DFT results

According to r²SCAN+rVV10, the reaction Ru(dmbd)(CO)3 → C9H9O3Ru* + H* (by C-H scission; Ru(dmbd)(CO)3 = tricarbonyl(2,3-dimethylbutadiene)ruthenium) on amorphous WO3 with 4.1 OH/nm² (model of the native oxide on W) (1.46 nm² supercell) (remark: one patch of a glass that a learned potential made) has a length of the new H-O bond in the product of 0.98 Å and a length of the new C-W bond in the product of 2.12 Å.

At the r²SCAN+rVV10 level, the reaction PH2(tBu) → C4H10P* + H* (by P-H scission, with the H going to the surface's O; PH2(tBu) = (tert-butyl)phosphine) on a-Al2O3 with a surface OH coverage of 7.2 per nm² (1.11 nm² supercell) (remark: one patch of a glass that a learned potential made; the slab has a lower form) shows a length of the new H-O bond in the product of 0.98 Å and a length of the new P-Al bond in the product of 2.37 Å.

According to r²SCAN+rVV10, the reaction C6H13S* → C6H12 + S* + H* at a full inhibitor layer of hexanethiol (bound by HexSH + OH* → C6H13S* + H2O; 4.2 per nm²) on amorphous HfO2 with 6.7 OH per nm² (1.19 nm² cell) (remark: one patch of a glass that a learned potential made) has a length of the new H-O bond in the product of 1.00 Å.

At the r²SCAN+rVV10 level, the reaction EtSH → SEt* + H* (by S-H scission, opening one of the surface's Si-O bonds; EtSH = ethanethiol) on methylated amorphous SiO2 (a model of SiOCH), with 2.8 Si-CH3 and 1.4 OH per nm² (1.45 nm² cell) (remark: one patch of a glass that a learned potential made; the slab may have a lower form) shows a length of the new H-O bond in the product of 0.97 Å and a length of the new S-Si bond in the product of 2.11 Å.

According to r²SCAN+rVV10, the reaction C6H11* + H2 → C6H12 + H* at a full inhibitor layer of 3-hexyne (bound by hexyne + H* → C6H11*; 2.8 per nm²) on Cu2O(100) surface bearing 5.6 bridging OH groups per nm², representing the native oxide of copper (1.43 nm² supercell) has a length of the new H-O bond in the product of 0.96 Å.

According to r²SCAN+rVV10, the reaction MoO2Cl* + H2 → MoHOCl(OH)* on amorphous MoO3 with 4.1 OH per nm² (a model of molybdenum's native oxide), carrying the product of O-H* + MoO2Cl2 → O-MoO2Cl* + HCl (1.46 nm² supercell) (remark: one patch of a glass that a learned potential made; the precursor's own reaction is doubtful) has a length of the new H-O bond in the product of 0.97 Å and a length of the new Mo-H bond in the product of 1.70 Å.